DFT results

At the transition-state theory on r²SCAN+rVV10 level, the reaction [C2H3O2]* + Ru(dmpd)2 → dmpd* + [C2H3O2]Ru(dmpd) (Ru(dmpd)2 = bis(2,4-dimethylpentadienyl)ruthenium) at a full inhibitor layer of acetic acid (bound by AcOH + OH* → C2H3O2* + H2O; 3.4 per nm²) on amorphous SiO<sub>2</sub> with 4.1 OH/nm² (A = 1.45 nm², P = 10 Pa) (remark: not checked against measurements; a higher saddle may lie on the way; from a constrained structure, not a true saddle; one patch of a glass that a learned potential made; the by-product is still bonded; the slab has a lower form; with estimated vibrations) shows a log10 of the site-normalised net rate (s⁻¹) at 150 °C, parallel reactions not considered of -35.5, a log10 of the site-normalised net rate (s⁻¹) at 250 °C, parallel reactions not considered of -29.1 and a log10 of the site-normalised net rate (s⁻¹) at 350 °C, parallel reactions not considered of -24.6.
At the PBE0-D3(BJ)/SMD//B3LYP-D4 level, the splitting of Hf(OH)<sub>3</sub>-OHf(OH)<sub>3</sub> (model cluster for HfO<sub>2</sub>) at its Hf–O bond by the HF<sub>2</sub>⁻ anion together with the NH<sub>4</sub>⁺ cation in aqueous medium (1 M pre-complexed etchant, +3 explicit H2O, new metal-ligand bond forms first) (remark: this method missed its lab check; includes the metal's uptake of water; the metal may hold too few waters; forms with a further bridge, which can be much lower, were left out) shows a ΔG of the reactant complex vs. separated reactants (25 °C) of -64.9 kJ/mol, a ΔG‡(TS1) vs. separated reactants (Hf–F formation, 25 °C) of -42.1 kJ/mol, a ΔG of the intermediate vs. separated reactants (bond intact, new ligand other than H2O on the metal, 25 °C) of -138.2 kJ/mol, a relative free energy of TS2 at 25 °C (Hf-O cleavage, separated reactants taken as zero) of -73.8 kJ/mol and a G(product complex) − G(separated reactants) at 25 °C of -104.9 kJ/mol.
At the r²SCAN-D4//ωB97X-D3(BJ) level, the gas-phase dissociative electron attachment e⁻ + MeCpH → C6H7⁻ (SMILES [CH2]C1=CC=CC1) + H (parent molecule: 1-methylcyclopentadiene) (remark: not checked against measurements) shows a 0 K thermochemical threshold energy of 2.75 eV.
At the ωB97M(2)//PBE0-D3(BJ) level, the gas-phase reaction cyclo[C(CH2)CHCHCHCH] → cyclo[C(CH2)CHCCHCH] + H (remark: not checked against measurements) shows a reaction enthalpy at 298 K of 489.8 kJ/mol.
According to r²SCAN with semicore states, an O atom (bonded to 3 In and 1 Ga at 1.85 to 2.38 Å) in amorphous indium gallium zinc oxide with an atomic ratio of In:Ga:Zn = 3:1:2 (pristine, quenched model 6) (remark: such values missed their lab check; a learned potential made the glass) has a nuclear quadrupole coupling constant C_Q of ¹⁷O of 2.95 MHz.
According to ωB97X-D3(BJ), the gas-phase reaction between NbI<sub>5</sub> and SiH<sub>2</sub> yielding the insertion product Nb(SiH<sub>2</sub>I)I<sub>4</sub> (remark: the bond is only partly broken in the product) has a r_Nb–I (broken bond, product geometry) of 3.03 Å, a BO_Mayer(Nb–I) of the broken bond in the product of 0.50, a r(Nb–Si) for the bond formed in the product of 2.55 Å, a BO_Mayer(Nb–Si) of the new bond in the product of 0.91, a r(Si–I) for the bond formed in the product of 2.45 Å and a BO_Mayer(Si–I) of the new bond in the product of 0.96.
At the PBE0-D3(BJ)/SMD//B3LYP-D4 with 12 explicit outer waters level, [Cu(C<sub>2</sub>H<sub>4</sub>NO<sub>2</sub>)(H<sub>2</sub>O)](aq) + C<sub>2</sub>H<sub>4</sub>NO<sub>2</sub>⁻(aq) ⇌ [Cu(C<sub>2</sub>H<sub>4</sub>NO<sub>2</sub>)<sub>2</sub>]⁻(aq) + H<sub>2</sub>O (ligand, in any protonation state: glycinate) (remark: the same calculation in ωB97M-V/SMD missed its lab check; the method's mean absolute error on like measurements is 2.2 log units) shows a log10 of the stability constant at 25 °C of 3.9.
According to RPBE on rescaled r²SCAN geometries, a freestanding (110) thin film (t = 3.01 nm) of CoSi<sub>2</sub> (Fm-3m) (16-layer slab at 300 K, current in the [1-10] direction) (remark: not checked against measurements) has a width-normalized ballistic conductance of 27.0 G₀/nm, a ballistic conductance per unit cross-sectional area of 0.688 ×10¹⁵ S/m², a ballistic conductance per unit area relative to bulk of 0.878 and a σ/σ<sub>bulk</sub> (same constant τ) of 0.751.
According to RPBE ΔSCF on r²SCAN+rVV10 geometries, a surface Mo atom (bonded to H and 10 Mo, and to S of the adsorbate; 0.1 Å above the adsorbate-free surface's top heavy atom) beside reacted MeSH (split into CH3S (on Mo) and H (on Mo)) on uncovered (110) face of molybdenum (adsorbed at an areal density of 0.89/nm²) (remark: its lab check passed, but had no case like this; other products may be lower) has a Mo 3d5/2 binding energy (referenced to the Fermi level, calibrated to one measured line) of 227.81 eV and a binding energy offset of the molybdenum 3d5/2 photoemission peak from the substrate's own peak of -0.09 eV.
According to PBEsol on HSE06 geometries, lithium on the hafnium site in monoclinic HfO<sub>2</sub> (P2<sub>1</sub>/c) (charge -2, spin 1/2, about C1 symmetry, nucleus: Hf with 7 O at 2.03 to 2.22 Å, 2.14 Å from the atom with the most spin) (remark: this charge is never the stable one; the isotropic part lacks core polarization) has a ¹⁷⁷Hf isotropic hyperfine parameter a<sub>iso</sub> of -17.5 MHz and a dipolar ¹⁷⁷Hf hyperfine coupling constant T (A∥ = a<sub>iso</sub> + 2T) of -0.57 MHz.
At the DFT-r2SCAN level, antimony on the boron site in Al<sub>7</sub>BN<sub>8</sub> (Cm) (ordered alloy) (remark: this charge state isn't settled) shows a minimum Sb–N interatomic distance in charge state -4 of 2.15 Å and an off-centre displacement of the Sb atom at charge -4 of 0.09 Å.
According to DFT-r2SCAN, K<sub>i</sub> diffusion in corundum (Al<sub>2</sub>O<sub>3</sub>) (path: the lowest for long-range travel within one plane, charge +1) (remark: a rival form or path lies close; not checked against measurements) has a lowest eigenvalue of the saddle-point elastic dipole tensor relative to the orientation-averaged ground state (positive for lattice expansion) of -13.8 eV, a middle eigenvalue of ΔP = P<sub>saddle</sub> − ⟨P<sub>ground</sub> state⟩, with ⟨ ⟩ the average over orientations (positive for lattice expansion) of -5.3 eV and a highest principal value of the activation elastic dipole tensor (saddle point minus orientation-averaged ground state, positive for expansion) of 12.1 eV.